{"formula": "low-density a-InGaZnO4 (ρ = 5.24 g/cm³)", "case": "Zn atom (bonded to 4 O; 3.94 Å from the defect) at an O vacancy holding one H (charge -1; as H on metal; the missing O was bonded to 1 In, 2 Ga and 1 Zn; nearest metals Zn at 1.6 Å, In at 2.0 Å, Ga at 2.3 Å, In at 3.2 Å and Ga at 3.4 Å)", "xc": "r²SCAN", "remark": "such values missed their lab check; a learned potential made the glass; it may ionize in a larger cell; metals trap two of the electrons, and in HSE06 such forms are almost never as stable as charge +1", "quadrupole coupling C_Q of ⁶⁷Zn [MHz]": 22.8, "field-gradient asymmetry η": 0.54}